DFT results

Q: What does r2SCAN+rVV10 with HSE06 band edges give for Te on the Bi site in tetragonal Bi2Ba4O [I4mm, No. 107] (2a (0, 0, 0.53), allowed μi giving the lowest defect ΔHf) (remark: further charges may be stable)?
A: The defect formation energy at mid-gap is -0.40 eV.

Q: What does r2SCAN with HSE06 band edges give for interstitial Nb in DyNbO4 [I41/a] (in the growth that favours it most)?
A: The defect formation energy at mid-gap is 0.01 eV.

Task: estimate the r2SCAN with HSE06 band edges result for Sn on the Bi site in orthorhombic WBi2O6 [Pca21, No. 29] (4a (0.02, 0.08, 0), allowed μi giving the lowest defect ΔHf).
Answer: defect formation energy at mid-gap 0.48 eV

Q: What does r2SCAN with HSE06 band edges give for Sb on the Sn site in orthorhombic Sn2ZnO5 [Cmcm, No. 63] (at the defect's most favorable μ limit)?
A: The defect formation energy at mid-gap is -1.03 eV.